First-principles data

1. Be1 Li1 P1 [No. 129]: HSE06 net magnetization 0.00 μB/atom